AgCN in P6mm was studied in HSE06+D3, where its electron effective mass m* equals 0.44 mₑ.
Within r²SCAN, Tl4HClBr2 in No. 10 (constrained to the Cs4HClBr2 lattice) (remark: doubtful) is found to have an electron effective mass m* of 0.66 mₑ.
In2Ga3Al3P8 in P3m1 was studied in r²SCAN (remark: doubtful), where its electron effective mass m* equals 0.21 mₑ.
Ga2STe2 in C2/m (+1.2% shear strain between [001] and [010]) was studied in LDA, where its electron effective mass m* equals 0.27 mₑ.
alpha-cristobalite GeO2 in No. 92 (-2.4% strain applied along the [110] axis) was studied in GGA-PBEsol, where its electron effective mass m* equals 0.45 mₑ.
Within HSE, Sr2BiPO6 in No. 36 is found to have an electron effective mass m* of 0.90 mₑ.
Within r²SCAN, Cs4Ca2Cl4IBr3 in No. 38 (-1% strain applied along the [010] axis) is found to have an electron effective mass m* of 0.38 mₑ.
Within r²SCAN, AgInSe2 in No. 84 is found to have an electron effective mass m* of 0.41 mₑ.
C16H8F6O6S2 in No. 2 (external pressure of 1 GPa) was studied in r2SCAN+D3(BJ) (remark: doubtful), where its electron effective mass m* equals 2.30 mₑ.
Within TASK, rock-salt NaF is found to have an electron effective mass m* of 0.62 mₑ.
Cs2AgAuTe2 in No. 187 was studied in HSE12, where its electron effective mass m* equals 0.04 mₑ.
Within TASK, chalcopyrite-type ZnSiP2 is found to have an electron effective mass m* of 0.35 mₑ. Measurements on ZnSiP2 (I-42d) find an electron mass of 0.11 m_e (300 K, Hall effect).
Within r2SCAN+D3(BJ), Hf2Sn3S6Se4 in P3m1 (at 2 GPa) is found to have an electron effective mass m* of 0.52 mₑ.
COSe in R3m (on the lattice of COS) was studied in TASK (remark: doubtful), where its electron effective mass m* equals 2.06 mₑ.
YNaSn2S4 in No. 10 was studied in r²SCAN (remark: doubtful), where its electron effective mass m* equals 0.39 mₑ.
LiCdInSe3 in No. 8 ((010) in-plane biaxial strain of +3%) was studied in PBEsol+D3(BJ), where its electron effective mass m* equals 0.14 mₑ.